Simulation summary

[HSE06+D3] Bi2SrO4 (space group No. 12): volume = 18.9 Å³ per atom
[MS1] (10-10) Ga2MnMg6 surface (space group No. 189), thickness t = 20.8 Å (remark: not the ground state): net magnetic moment = 0.42 μB per atom
[r2SCAN meta-GGA] ordered In0.5Ga0.5P0.75As0.25 (space group No. 38), neutral O interstitial defect, 32-atom simulation cell, with respect to the elemental phases: formation energy = -1.51 eV
[HISS] Sc4CNS2 (space group No. 10): calculated band gap = 0.00 eV
[mTASK] Pd2AuGa2 (space group P4/mbm), (100) surface, 10.7 Å film (remark: doubtful): density of states within about 0.2 eV of the Fermi level = 0.402 states/eV per atom
[r2SCAN meta-GGA] CuNiRu (space group No. 156), Ag atom occupying a Ru lattice site, on 1 of 9 sublattice sites: density of states within about 0.4 eV of the Fermi level = 1.111 states/eV per atom
[DFT (PBEsol)] Rb2K2Mg4Bi3Sb (space group I4mm): shear modulus (Hill average) = 13.09 GPa, Young's modulus (Hill average) = 32.52 GPa, highest zone-centre vibration of the computed cell = 251.6 cm⁻¹, energy of mixing from RbKMg2Bi2 and RbKMg2Sb2 in the P4mm structure = 1.383 meV/atom, Poisson's ratio (Hill average) = 0.242, longitudinal speed of sound in a polycrystal = 2.925 km/s
[r2SCAN meta-GGA] Ta2O5 (space group No. 65), Pd atom occupying a Ta lattice site, 12.5% Pd-doped: net spin moment of the cell = 1 μB, largest spin moment on one atom = 0.285 μB